Relaxed structures from a DFT study of an O vacancy near the interface of SiO2 on Si0.5Ge0.5(001) strained to Si

They can include metastable forms and reference structures, such as a clean host or a free molecule. Learned potentials proposed many of the starting structures, and made any amorphous part.

A reaction's end (ClGe44H7O68Si89), relaxed in r2SCAN:
209
Lattice="10.8886 0 0 0 10.8886 0 0.5626 0.159 30.5215" pbc="T T T"
O 2.859 8.177 0.108
O 8.376 2.683 0.243
Si 1.691 7.098 0.566
Si 3.935 9.338 0.595
Si 1.323 1.278 0.714
Si 4.426 4.133 0.661
Si 7.509 7.368 0.742
Si 9.153 9.116 0.733
Si 7.293 1.552 0.768
Si 9.445 3.802 0.821
Si 2.804 5.405 1.846
Ge 5.622 8.25 1.914
Si 8.314 5.515 1.98
Ge 0.148 8.243 1.954
Si 2.818 10.896 1.985
Ge 5.74 2.797 2.075
Si 8.296 10.832 2.108
Ge 0.103 2.666 2.17
Ge 4.207 6.785 3.28
Ge 4.217 1.397 3.358
Si 1.534 4.11 3.383
Ge 9.713 6.809 3.415
Si 1.494 9.574 3.413
Ge 9.624 1.288 3.548
Si 7.031 4.184 3.472
Si 6.878 9.571 3.462
Si 2.879 8.194 4.721
Si 2.885 2.787 4.774
Si 8.327 2.785 4.847
Ge 0.172 5.418 4.839
Ge 5.553 5.46 4.814
Si 8.303 8.212 4.775
Ge 0.149 10.831 4.914
Ge 5.534 10.91 4.859
Ge 1.548 1.407 6.21
Ge 6.959 1.416 6.229
Si 4.188 4.111 6.218
Si 9.666 4.088 6.246
Ge 1.569 6.841 6.194
Ge 6.97 6.849 6.205
Si 4.153 9.527 6.201
Si 9.606 9.51 6.251
Ge 5.578 2.798 7.631
Si 2.862 5.448 7.627
Si 8.296 5.431 7.597
Ge 0.145 8.192 7.613
Ge 5.572 8.235 7.617
Si 2.837 10.875 7.605
Si 8.283 10.89 7.626
Ge 0.158 2.765 7.652
Ge 4.176 1.384 8.988
Ge 9.626 1.375 9.046
Si 1.537 4.11 9.04
Si 6.974 4.121 9.031
Ge 4.196 6.838 9.043
Ge 9.645 6.792 9.003
Si 1.5 9.552 9.018
Si 6.938 9.575 9.035
Si 2.879 2.766 10.418
Si 8.293 2.785 10.444
Ge 5.596 5.443 10.445
Ge 11.016 5.412 10.438
Si 2.839 8.241 10.429
Si 8.297 8.195 10.363
Ge 5.541 10.924 10.429
Ge 11.013 10.86 10.448
Ge 1.548 1.375 11.817
Si 4.211 4.095 11.832
Ge 1.522 6.816 11.824
Ge 7.007 6.841 11.832
Si 9.586 9.502 11.793
Si 4.143 9.616 11.834
Ge 6.913 1.432 11.851
Si 9.633 4.101 11.864
Ge 5.583 8.284 13.132
Ge 11.043 2.74 13.208
Si 2.894 5.435 13.211
Ge 10.944 8.151 13.2
Si 8.219 10.833 13.15
Ge 5.554 2.824 13.338
Si 8.318 5.452 13.285
Si 2.835 10.927 13.318
Ge 9.609 1.269 14.484
Ge 4.271 6.887 14.54
Si 1.554 4.086 14.581
Si 1.427 9.48 14.563
Si 6.884 9.572 14.624
Si 6.986 4.174 14.733
Ge 4.156 1.456 14.798
Ge 9.626 6.818 14.762
Si 8.362 2.68 15.922
Si 2.807 8.159 15.905
Si 10.88 10.728 15.89
Ge 11.131 5.384 16.047
Ge 5.752 5.744 16.096
Si 8.204 8.271 16.054
Ge 5.579 10.908 16.129
Si 3.002 3.085 16.169
O 1.005 0.801 16.733
Si 10.069 3.605 17.212
Si 4.007 4.849 17.315
Si 1.951 6.487 17.302
Si 3.949 9.611 17.315
Si 7.239 1.225 17.364
Si 9.339 9.79 17.361
O 2.338 2.604 17.634
Ge 6.893 7.212 17.733
Si 0.815 2.027 17.77
O 8.335 0.108 17.924
H 3.017 10.551 17.995
O 6.569 2.147 18.546
H 9.559 3.995 18.537
O 1.128 7.274 18.513
O 4.766 4.195 18.658
O 9.953 8.975 18.658
Si 5.274 8.545 18.863
O 0.434 1.428 19.222
Si 6.119 3.526 19.281
O 7.398 4.539 19.327
O 9.598 6.384 19.294
Si 10.651 7.643 19.297
Cl 1.42 4.609 19.613
Si 8.005 6.049 19.564
H 2.5 3.925 19.797
O 5.899 9.793 19.751
O 4.633 7.496 19.972
Si 10.928 1.155 20.755
O 5.72 3.148 20.79
O 11.074 8.001 20.818
O 9.315 1.019 20.992
O 7.841 6.323 21.176
O 0.694 10.616 21.174
O 4.688 0.762 21.319
Si 5.601 10.323 21.258
O 3.206 2.891 21.57
Si 4.498 7.577 21.594
Si 4.713 2.325 21.736
O 0.606 2.359 21.655
Si 10.943 9.269 21.808
O 7.025 10.71 21.91
O 3.026 7.011 21.981
O 4.788 9.128 22.017
O 9.357 9.52 22.074
Si 8.6 10.951 22.108
Si 1.815 3.101 22.414
O 5.588 6.67 22.357
O 1.522 4.709 22.48
Si 7.083 6.122 22.606
Si 2.42 5.934 23.038
O 7.044 4.565 23.076
O 5.283 2.542 23.235
O 0.814 8.988 23.196
O 8.837 0.743 23.548
O 3.696 5.206 23.707
O 7.761 6.972 23.816
O 1.925 2.409 23.862
Si 6.321 3.485 24.053
O 1.582 6.699 24.18
Si 0.737 8.038 24.494
H 2.334 2.919 24.57
O 7.377 2.528 24.801
O 10.104 7.628 24.772
Si 8.195 1.146 24.964
O 5.52 4.275 25.224
Si 4.106 5.047 25.249
Si 8.62 7.195 25.175
O 7.224 10.819 25.454
O 1.338 8.791 25.773
O 2.903 4.152 25.884
O 4.215 6.504 25.912
O 9.425 1.415 25.979
O 8.686 5.793 26.002
O 8.016 8.374 26.124
O 5.49 8.831 26.254
Si 6.941 9.553 26.433
H 2.936 10.634 26.435
O 0.824 2.708 26.684
Si 4.611 7.66 26.969
Si 2.197 9.48 26.954
Si 10.213 2.232 27.124
Si 2.107 3.562 27.165
O 9.381 3.594 27.447
Si 8.989 5.173 27.469
O 3.261 8.367 27.52
O 3.159 2.6 27.923
O 6.985 10.169 27.941
O 5.287 4.204 27.956
O 1.69 4.801 28.101
O 10.224 6.022 28.128
O 5.47 6.89 28.121
O 1.174 9.985 28.106
O 5.467 1.485 28.231
O 7.643 5.338 28.347
O 10.386 1.193 28.361
Si 4.63 2.832 28.551
Si 6.065 5.471 28.643
Si 6.205 0.243 28.987
Si 0.605 5.55 29.033
Si 11.057 10.786 29.085
O 9.944 9.759 29.677
O 1.395 6.756 29.767
H 7.78 7.294 29.831
O 5.104 10.237 29.78
O 7.269 0.914 29.991
O 4.51 3.102 30.143
O 10.91 4.488 30.091
H 2.456 2.338 30.237
O 5.816 5.376 30.247
O 0.947 0.377 30.412

A reaction's end (ClGe44H7O68Si89), relaxed in r2SCAN:
209
Lattice="10.8886 0 0 0 10.8886 0 0.5626 0.159 30.5215" pbc="T T T"
O 2.883 8.141 0.132
O 8.397 2.649 0.254
Si 4.426 4.123 0.644
Si 1.712 7.066 0.588
Si 3.953 9.304 0.621
Si 1.334 1.229 0.716
Si 9.16 9.083 0.743
Si 7.304 1.522 0.769
Si 9.466 3.763 0.84
Si 7.521 7.331 0.754
Si 2.821 5.375 1.867
Ge 5.64 8.211 1.936
Si 8.331 5.478 1.99
Ge 0.159 8.211 1.963
Si 2.829 10.859 2.001
Ge 5.744 2.775 2.059
Si 8.302 10.8 2.117
Ge 0.123 2.619 2.183
Ge 4.226 6.746 3.303
Ge 4.234 1.366 3.359
Si 1.553 4.068 3.396
Ge 9.729 6.772 3.424
Si 1.509 9.533 3.428
Si 7.045 4.143 3.472
Si 6.896 9.534 3.48
Ge 9.639 1.245 3.561
Si 2.894 8.155 4.739
Si 2.906 2.746 4.787
Ge 0.187 5.379 4.848
Ge 5.578 5.415 4.827
Si 8.323 8.173 4.789
Si 8.34 2.746 4.854
Ge 0.165 10.788 4.929
Ge 5.547 10.877 4.867
Ge 1.567 1.364 6.223
Ge 6.976 1.377 6.241
Si 4.217 4.063 6.229
Ge 1.584 6.797 6.21
Ge 6.992 6.806 6.219
Si 4.171 9.49 6.215
Si 9.683 4.048 6.255
Si 9.626 9.465 6.269
Si 2.89 5.4 7.628
Si 8.318 5.389 7.614
Ge 0.163 8.149 7.638
Ge 5.594 8.195 7.629
Si 2.855 10.832 7.624
Si 8.301 10.849 7.634
Ge 0.177 2.725 7.662
Ge 5.599 2.75 7.656
Ge 4.198 1.33 9.015
Si 1.579 4.056 9.043
Ge 9.667 6.743 9.029
Ge 4.213 6.791 9.047
Si 1.52 9.512 9.043
Si 6.964 9.534 9.047
Ge 9.645 1.331 9.054
Si 7 4.078 9.052
Si 2.897 2.708 10.447
Ge 11.074 5.364 10.436
Si 2.865 8.192 10.442
Si 8.32 8.16 10.383
Si 8.323 2.738 10.463
Ge 5.609 5.4 10.454
Ge 11.026 10.825 10.469
Ge 5.564 10.864 10.453
Si 4.233 4.047 11.848
Ge 1.55 6.776 11.845
Ge 7.004 6.815 11.834
Si 9.61 9.465 11.822
Ge 1.56 1.322 11.86
Ge 6.931 1.383 11.864
Si 9.713 4.042 11.853
Si 4.167 9.546 11.862
Si 2.925 5.395 13.231
Si 8.393 5.432 13.19
Ge 10.982 8.118 13.228
Ge 5.586 8.222 13.204
Si 8.228 10.787 13.175
Ge 11.077 2.691 13.281
Si 2.835 10.832 13.337
Ge 5.568 2.769 13.351
Ge 9.632 1.181 14.532
Si 1.608 4.075 14.638
Si 7.122 4.127 14.603
Ge 4.303 6.783 14.624
Ge 9.617 6.788 14.737
Si 1.471 9.377 14.656
Si 6.905 9.532 14.671
Ge 4.139 1.369 14.781
Si 8.387 2.668 15.902
Ge 11.091 5.359 16.039
Ge 5.989 5.664 15.991
Si 2.855 8.045 16.038
Si 10.93 10.668 15.971
Si 8.265 8.259 16.098
Ge 5.562 10.876 16.144
Si 3.036 2.979 16.186
O 1.074 0.878 16.612
Si 10.065 3.601 17.232
Si 4.423 4.529 17.173
Si 7.196 1.272 17.331
H 3.501 5.681 17.323
Si 3.965 9.577 17.38
Si 1.487 6.734 17.462
Si 9.303 9.84 17.462
Si 0.821 2.027 17.729
O 2.319 2.674 17.677
Ge 6.919 7.164 17.746
O 8.306 0.193 17.831
H 3.005 10.51 18.032
O 0.511 7.878 18.116
O 6.691 2.088 18.649
H 9.617 4.033 18.566
O 4.99 4.107 18.649
Si 5.333 8.537 18.906
O 9.467 9.18 18.971
O 0.369 1.261 19.081
Cl 1.943 5.707 19.215
Si 6.279 3.469 19.377
O 7.547 4.49 19.431
Si 10.38 7.897 19.376
O 9.549 6.497 19.453
Si 7.983 6.051 19.648
O 5.962 9.82 19.741
O 4.771 7.507 20.066
Si 10.941 1.253 20.662
O 11.111 8.209 20.786
O 5.822 3.151 20.877
O 9.347 1.149 20.994
O 7.734 6.351 21.239
Si 5.665 10.393 21.233
O 4.701 0.797 21.279
O 0.652 2.616 21.255
O 0.746 10.805 21.277
O 3.255 2.946 21.556
Si 4.732 2.348 21.749
Si 4.574 7.662 21.674
Si 10.992 9.43 21.849
O 7.072 10.838 21.868
O 3.06 7.226 22.04
Si 8.632 0.204 22.115
O 1.583 4.927 22.066
O 4.914 9.206 22.056
O 9.41 9.672 22.132
Si 1.792 3.307 22.157
O 5.552 6.704 22.524
Si 7.046 6.125 22.693
Si 2.384 6.043 22.913
O 7.022 4.561 23.141
O 0.852 9.075 23.222
O 5.258 2.523 23.273
O 8.796 0.908 23.553
O 1.579 2.724 23.645
O 3.56 5.215 23.653
O 7.777 6.966 23.87
Si 6.263 3.49 24.103
O 1.444 6.679 24.058
H 2.038 3.137 24.385
Si 0.728 8.065 24.473
O 10.084 7.744 24.787
O 7.283 2.548 24.924
Si 8.147 1.182 24.997
O 5.417 4.33 25.201
Si 3.994 5.082 25.193
Si 8.64 7.215 25.216
O 7.225 10.794 25.431
O 2.817 4.165 25.841
O 1.409 8.719 25.765
O 4.103 6.539 25.866
O 9.374 1.415 26.025
O 8.768 5.806 26.024
O 8.002 8.358 26.181
O 5.478 8.815 26.221
Si 6.922 9.543 26.427
H 2.912 10.636 26.435
O 0.81 2.662 26.676
Si 4.587 7.652 26.937
Si 2.201 9.466 26.957
Si 10.201 2.218 27.149
Si 2.085 3.539 27.138
O 9.405 3.597 27.485
Si 9.012 5.176 27.496
O 3.282 8.39 27.556
O 3.164 2.594 27.878
O 5.312 4.164 27.938
O 6.958 10.161 27.932
O 1.67 4.763 28.096
O 5.456 6.847 28.055
O 1.143 9.956 28.082
O 10.226 6.02 28.196
O 5.444 1.456 28.251
O 7.643 5.339 28.335
O 10.384 1.177 28.385
Si 4.62 2.816 28.538
Si 6.061 5.449 28.614
Si 6.199 0.223 28.999
Si 0.621 5.519 29.06
Si 11.051 10.757 29.088
O 9.94 9.731 29.687
O 1.436 6.714 29.783
H 7.784 7.26 29.844
O 5.122 10.209 29.811
O 7.282 0.896 29.985
O 4.481 3.106 30.126
O 10.946 4.452 30.123
H 2.467 2.285 30.235
O 5.799 5.37 30.22
O 0.965 0.325 30.411

A reaction's end (ClGe44H7O68Si89), relaxed in HSE06:
209
Lattice="10.8886 0 0 0 10.8886 0 0.5626 0.159 30.5215" pbc="T T T"
O 2.87 8.17 0.129
O 8.377 2.684 0.263
Si 1.702 7.093 0.581
Si 3.942 9.33 0.615
Si 1.332 1.256 0.716
Si 4.433 4.147 0.661
Si 9.163 9.117 0.744
Si 7.296 1.551 0.776
Si 9.447 3.798 0.839
Si 7.522 7.364 0.764
Si 2.818 5.409 1.86
Ge 5.632 8.243 1.929
Si 8.318 5.51 2.001
Ge 0.153 8.239 1.964
Si 2.814 10.879 2
Ge 5.738 2.796 2.078
Si 8.297 10.83 2.115
Ge 0.115 2.654 2.171
Ge 4.213 6.784 3.295
Ge 4.215 1.393 3.361
Si 1.545 4.104 3.384
Ge 9.719 6.806 3.426
Si 1.498 9.563 3.43
Si 7.031 4.178 3.481
Si 6.886 9.568 3.471
Ge 9.629 1.284 3.553
Si 2.884 8.189 4.733
Si 2.889 2.783 4.779
Ge 0.18 5.41 4.841
Ge 5.556 5.454 4.824
Si 8.307 8.21 4.78
Si 8.33 2.781 4.85
Ge 0.15 10.825 4.921
Ge 5.535 10.907 4.861
Ge 1.551 1.403 6.214
Ge 6.964 1.411 6.232
Si 4.188 4.106 6.224
Si 9.669 4.084 6.247
Ge 1.574 6.832 6.2
Ge 6.975 6.845 6.21
Si 4.156 9.524 6.206
Si 9.605 9.505 6.257
Ge 5.581 2.794 7.631
Si 2.866 5.441 7.633
Si 8.301 5.425 7.598
Ge 0.147 8.186 7.613
Ge 5.575 8.232 7.62
Si 2.841 10.869 7.608
Si 8.284 10.884 7.629
Ge 0.159 2.761 7.653
Ge 4.179 1.38 8.988
Ge 9.627 1.371 9.047
Si 1.539 4.104 9.042
Si 6.979 4.117 9.03
Ge 4.198 6.835 9.046
Ge 9.647 6.787 9.004
Si 1.503 9.547 9.016
Si 6.941 9.571 9.037
Si 2.881 2.761 10.416
Si 8.292 2.781 10.442
Ge 5.6 5.438 10.442
Ge 11.019 5.409 10.437
Si 2.838 8.238 10.428
Si 8.298 8.191 10.362
Ge 5.544 10.92 10.428
Ge 11.015 10.854 10.445
Ge 1.551 1.368 11.813
Si 4.213 4.09 11.826
Ge 1.523 6.813 11.825
Ge 7.009 6.836 11.831
Si 9.586 9.497 11.79
Si 4.139 9.614 11.828
Ge 6.915 1.428 11.852
Si 9.631 4.099 11.858
Ge 5.578 8.28 13.123
Si 8.222 10.824 13.146
Ge 11.042 2.737 13.195
Si 2.899 5.43 13.203
Ge 10.944 8.15 13.2
Ge 5.552 2.821 13.333
Si 8.319 5.446 13.28
Si 2.837 10.92 13.315
Ge 9.613 1.267 14.474
Ge 4.267 6.885 14.536
Si 1.556 4.082 14.566
Si 1.432 9.477 14.564
Si 6.88 9.567 14.614
Si 6.985 4.172 14.725
Ge 4.155 1.45 14.792
Ge 9.622 6.814 14.757
Si 8.36 2.676 15.906
Si 2.805 8.149 15.907
Si 10.876 10.722 15.881
Ge 11.135 5.379 16.029
Si 8.186 8.257 16.044
Ge 5.75 5.744 16.086
Ge 5.578 10.9 16.121
Si 2.991 3.078 16.156
O 0.982 0.772 16.764
Si 10.068 3.603 17.189
Si 7.242 1.221 17.349
Si 4.002 4.84 17.298
Si 1.949 6.471 17.298
Si 3.951 9.602 17.311
Si 9.327 9.778 17.333
O 2.324 2.592 17.611
Ge 6.885 7.203 17.735
Si 0.803 2.024 17.765
O 8.337 0.102 17.897
H 3.019 10.545 17.982
O 6.579 2.149 18.527
H 9.551 4.01 18.505
O 1.119 7.252 18.505
O 4.774 4.187 18.631
O 9.95 8.957 18.618
Si 5.271 8.544 18.869
O 0.417 1.46 19.227
Si 6.119 3.519 19.266
O 7.396 4.533 19.327
O 9.59 6.386 19.301
Si 10.645 7.642 19.281
Cl 1.415 4.596 19.583
Si 8.002 6.04 19.568
O 5.89 9.797 19.749
H 2.489 3.912 19.776
O 4.64 7.502 19.984
Si 10.92 1.179 20.757
O 5.703 3.138 20.766
O 11.068 8.03 20.792
O 9.31 1.045 21.005
O 7.834 6.31 21.178
O 0.687 10.64 21.166
O 4.681 0.76 21.317
Si 5.6 10.328 21.254
O 3.198 2.886 21.569
Si 4.51 7.587 21.604
Si 4.704 2.323 21.724
O 0.6 2.38 21.657
Si 10.936 9.29 21.788
O 7.025 10.722 21.894
O 3.038 7.027 21.988
O 4.798 9.136 22.023
O 9.354 9.54 22.057
Si 8.594 10.966 22.106
Si 1.811 3.119 22.408
O 5.599 6.686 22.372
O 1.531 4.728 22.451
Si 7.088 6.123 22.612
Si 2.414 5.95 23.03
O 7.034 4.569 23.084
O 5.28 2.546 23.217
O 0.803 9.001 23.174
O 8.818 0.74 23.553
O 3.677 5.221 23.715
O 7.784 6.962 23.817
O 1.909 2.445 23.862
Si 6.306 3.484 24.048
O 1.555 6.711 24.156
Si 0.734 8.061 24.477
H 2.299 2.962 24.572
O 7.357 2.525 24.797
O 10.104 7.671 24.784
Si 8.184 1.152 24.967
O 5.495 4.264 25.215
Si 8.63 7.208 25.179
Si 4.093 5.051 25.251
O 7.223 10.825 25.474
O 1.364 8.815 25.738
O 2.887 4.166 25.892
O 4.219 6.504 25.913
O 9.417 1.439 25.971
O 8.717 5.812 26.01
O 8.003 8.379 26.122
O 5.488 8.831 26.264
Si 6.934 9.557 26.443
H 2.942 10.649 26.455
O 0.825 2.707 26.696
Si 2.198 9.485 26.945
Si 4.607 7.659 26.97
Si 10.211 2.236 27.122
Si 2.105 3.564 27.173
O 9.39 3.603 27.45
Si 9.001 5.182 27.474
O 3.255 8.366 27.509
O 3.168 2.612 27.922
O 5.309 4.197 27.96
O 6.97 10.17 27.95
O 1.682 4.789 28.119
O 10.231 6.022 28.15
O 5.46 6.883 28.12
O 1.154 9.971 28.085
O 10.378 1.181 28.345
O 5.458 1.484 28.26
O 7.647 5.354 28.337
Si 4.633 2.84 28.559
Si 6.072 5.472 28.642
Si 6.203 0.243 29.005
Si 0.608 5.546 29.052
Si 11.055 10.78 29.074
O 9.951 9.759 29.69
O 1.411 6.741 29.786
O 5.115 10.239 29.81
H 7.798 7.28 29.856
O 7.273 0.916 29.999
O 4.497 3.13 30.144
O 10.907 4.498 30.116
O 5.828 5.378 30.244
H 2.503 2.311 30.26
O 0.963 0.378 30.384

A reaction's end (ClGe44H7O68Si89), relaxed in HSE06:
209
Lattice="10.8886 0 0 0 10.8886 0 0.5626 0.159 30.5215" pbc="T T T"
O 2.891 8.136 0.15
O 8.395 2.652 0.275
Si 4.433 4.136 0.646
Si 1.722 7.062 0.601
Si 3.959 9.298 0.637
Si 1.342 1.211 0.718
Si 7.305 1.523 0.778
Si 7.532 7.33 0.776
Si 9.169 9.087 0.754
Si 9.466 3.763 0.857
Si 2.833 5.381 1.88
Ge 5.647 8.208 1.949
Si 8.333 5.476 2.01
Ge 0.163 8.209 1.972
Si 2.824 10.844 2.015
Ge 5.74 2.774 2.063
Si 8.303 10.799 2.124
Ge 0.134 2.611 2.183
Ge 4.231 6.748 3.317
Ge 4.231 1.363 3.362
Si 1.562 4.065 3.397
Ge 9.734 6.772 3.434
Si 1.511 9.525 3.443
Si 7.043 4.14 3.479
Si 6.902 9.534 3.487
Ge 9.644 1.244 3.565
Si 2.908 2.744 4.791
Ge 0.194 5.374 4.85
Ge 5.579 5.413 4.835
Si 2.898 8.152 4.75
Si 8.325 8.173 4.794
Si 8.342 2.745 4.856
Ge 0.164 10.785 4.936
Ge 5.547 10.876 4.87
Ge 1.569 1.363 6.225
Ge 6.979 1.375 6.242
Si 4.217 4.06 6.234
Ge 1.587 6.791 6.215
Ge 6.995 6.805 6.223
Si 4.172 9.49 6.22
Si 9.684 4.047 6.255
Si 9.625 9.462 6.274
Si 2.892 5.395 7.632
Si 8.321 5.386 7.614
Ge 0.164 8.145 7.638
Ge 5.595 8.194 7.63
Si 2.856 10.829 7.625
Si 8.301 10.846 7.636
Ge 0.176 2.723 7.662
Ge 5.601 2.748 7.656
Ge 4.199 1.328 9.015
Si 1.58 4.053 9.042
Si 7.003 4.075 9.049
Ge 9.667 6.74 9.03
Ge 4.212 6.79 9.047
Si 1.521 9.51 9.04
Si 6.966 9.532 9.047
Ge 9.643 1.329 9.054
Si 2.897 2.706 10.443
Ge 5.611 5.397 10.448
Ge 11.076 5.362 10.434
Si 2.863 8.192 10.439
Si 8.319 8.158 10.38
Si 8.321 2.737 10.46
Ge 11.026 10.821 10.464
Ge 5.566 10.861 10.453
Si 4.232 4.045 11.839
Si 9.71 4.039 11.846
Ge 1.55 6.776 11.845
Ge 7.001 6.814 11.829
Si 9.608 9.461 11.816
Ge 1.56 1.319 11.854
Ge 6.932 1.382 11.865
Si 4.162 9.546 11.857
Si 2.927 5.392 13.222
Si 8.391 5.429 13.179
Ge 10.978 8.118 13.226
Ge 5.577 8.218 13.196
Si 8.229 10.779 13.169
Ge 11.074 2.689 13.271
Ge 5.562 2.767 13.346
Si 2.833 10.827 13.331
Ge 9.637 1.174 14.524
Si 1.607 4.073 14.621
Si 7.119 4.126 14.589
Ge 4.299 6.777 14.622
Ge 9.608 6.784 14.728
Si 1.474 9.377 14.652
Si 6.899 9.527 14.659
Ge 4.134 1.363 14.774
Si 8.383 2.662 15.88
Ge 11.09 5.356 16.017
Ge 5.992 5.664 15.981
Si 2.853 8.043 16.033
Si 10.929 10.66 15.968
Si 8.247 8.249 16.086
Ge 5.561 10.87 16.135
Si 3.026 2.976 16.17
O 1.063 0.855 16.639
Si 10.059 3.599 17.203
Si 4.419 4.524 17.152
Si 7.198 1.27 17.314
H 3.503 5.681 17.309
Si 1.476 6.737 17.448
Si 3.968 9.57 17.375
Si 9.291 9.828 17.436
Si 0.811 2.031 17.724
O 2.305 2.679 17.655
Ge 6.913 7.157 17.747
O 8.31 0.191 17.8
H 3.011 10.505 18.024
O 0.487 7.869 18.096
H 9.596 4.042 18.528
O 6.7 2.089 18.629
O 4.994 4.094 18.62
Si 5.327 8.535 18.91
O 9.445 9.166 18.942
O 0.36 1.31 19.095
Cl 1.952 5.722 19.191
Si 6.276 3.462 19.36
O 7.54 4.485 19.429
Si 10.365 7.896 19.359
O 9.541 6.496 19.457
Si 7.979 6.041 19.652
O 5.95 9.819 19.74
O 4.77 7.513 20.073
Si 10.934 1.274 20.672
O 11.101 8.228 20.759
O 5.804 3.14 20.852
O 9.343 1.166 21.007
O 7.735 6.332 21.242
Si 5.661 10.394 21.231
O 4.693 0.791 21.276
O 0.641 2.625 21.287
O 0.737 10.817 21.264
O 3.245 2.935 21.558
Si 4.722 2.341 21.737
Si 4.581 7.668 21.681
Si 10.983 9.441 21.827
O 7.07 10.843 21.854
O 3.071 7.23 22.047
Si 8.625 0.209 22.112
O 1.596 4.932 22.069
O 4.919 9.21 22.061
O 9.404 9.681 22.112
Si 1.793 3.314 22.17
O 5.566 6.719 22.527
Si 7.052 6.123 22.698
Si 2.385 6.054 22.917
O 7.005 4.564 23.15
O 0.84 9.08 23.198
O 5.256 2.521 23.255
O 8.783 0.891 23.559
O 1.591 2.739 23.66
O 3.555 5.231 23.665
O 7.797 6.955 23.871
O 1.434 6.695 24.046
Si 6.248 3.483 24.098
H 2.034 3.163 24.4
Si 0.726 8.084 24.457
O 10.087 7.77 24.794
O 7.27 2.541 24.912
Si 8.14 1.183 25
O 5.392 4.302 25.201
Si 3.987 5.081 25.2
Si 8.65 7.225 25.218
O 7.223 10.801 25.452
O 1.422 8.75 25.733
O 2.798 4.181 25.847
O 4.12 6.531 25.875
O 9.369 1.435 26.016
O 8.793 5.824 26.033
O 7.996 8.365 26.173
O 5.479 8.814 26.236
Si 6.919 9.546 26.438
H 2.918 10.649 26.455
O 0.812 2.661 26.691
Si 4.586 7.65 26.944
Si 2.199 9.471 26.948
Si 10.199 2.221 27.148
Si 2.083 3.543 27.146
O 9.41 3.605 27.485
Si 9.024 5.184 27.5
O 3.272 8.384 27.54
O 3.177 2.609 27.872
O 5.337 4.16 27.946
O 6.947 10.163 27.942
O 1.666 4.753 28.115
O 5.447 6.844 28.065
O 1.127 9.945 28.067
O 10.236 6.018 28.21
O 5.438 1.458 28.28
O 7.65 5.357 28.328
O 10.374 1.165 28.371
Si 4.626 2.826 28.546
Si 6.071 5.452 28.618
Si 6.199 0.225 29.016
Si 0.624 5.515 29.077
Si 11.049 10.752 29.078
O 9.947 9.731 29.699
O 1.449 6.699 29.802
O 5.131 10.213 29.838
H 7.801 7.251 29.869
O 7.285 0.897 29.995
O 4.467 3.136 30.126
O 10.939 4.462 30.144
O 5.816 5.371 30.222
H 2.514 2.257 30.255
O 0.974 0.33 30.387
